{"compound": "an O vacancy with added N near the interface of amorphous Al2O3 on amorphous InGaZn4O7", "system": "2.2 Å into the amorphous InGaZn4O7 from interface 1", "method": "hybrid DFT (HSE06)", "remark": "one site in one model; the glass itself may hold the carrier; this method missed its lab check", "0/-1 trap level above the valence band edge of amorphous InGaZn₄O₇ [eV]": 1.75}